Calculated properties

At the GAM level, Ta_Ce in a sheet of CeH₂P₂O₆ (1 out of 4) shows a cell spin magnetic moment of 1 μ_B and a maximum local spin moment of 0.402 μ_B.

According to r²SCAN, Sb substituting for S in Rb2TaSCl5 (I4mm) (1 in 4) has a cell spin magnetic moment of 1 μ_B and a maximum local spin moment of 0.382 μ_B.

At the r²SCAN level, Ti_Ga (site 1 of 2) in triclinic Ga₂MnS₃Te (No. 1) (1 out of 10) shows a cell spin magnetic moment of 26 μ_B and a maximum local spin moment of 4.361 μ_B.

According to r²SCAN, Al_Te⁰ (site 2 of 2) in orthorhombic Al₂SrTe₄ (No. 66) (28-atom host supercell) has a cell spin magnetic moment of 1 μ_B and a maximum local spin moment of 0.233 μ_B.

At the HISS level, a vanadium-on-Ti substitution in tetragonal InPt₉Ti₂ (No. 123) (1 out of 4) (remark: doubtful) shows a cell spin magnetic moment of 3.634 μ_B.

At the PBEsol+SOC level, a neutral O interstitial in AcGaF6 (R-3m) (24-atom cell) shows a cell spin magnetic moment of 2 μ_B, a maximum local spin moment of 1.316 μ_B and a highest atom-resolved orbital moment mL in absolute value of 0.004 μ_B.

According to DFT-LDA, P substituting for O in MgHOF (Pnma) (1 in 8) (remark: doubtful: the moment doesn't fit the electron count, so bands are partly filled on this k-mesh) has a cell spin magnetic moment of 0.878 μ_B and a maximum local spin moment of 0.565 μ_B.

At the GGA-PBEsol level, Ca_Lu in fergusonite NbLuO₄ (1 out of 4) (remark: doubtful: the moment doesn't fit the electron count, so bands are partly filled on this k-mesh) shows a cell spin magnetic moment of 0.549 μ_B and a maximum local spin moment of 0.042 μ_B.

According to HSE, a neutral H interstitial in Li2HfF6 (P-31m) (27-atom cell) has a cell spin magnetic moment of 1 μ_B.

At the r²SCAN+D3(BJ)-ATM level, a neutral F vacancy (4-fold site) in CsRbTeF6 (P3) (27-atom cell) shows a cell spin magnetic moment of 1 μ_B and a maximum local spin moment of 0.233 μ_B.

At the SOGGA level, Ti_Hg in stannite-type SnHgCu₂Te₄ (1 out of 4) (remark: doubtful) shows a cell spin magnetic moment of 0.447 μ_B and a maximum local spin moment of 0.397 μ_B.

According to rev-vdW-DF2, Pb substituting for Sc in CsScS2 (R-3m) (1 in 7) (remark: doubtful: the moment doesn't fit the electron count, so bands are partly filled on this k-mesh) has a cell spin magnetic moment of 0.570 μ_B and a maximum local spin moment of 0.081 μ_B.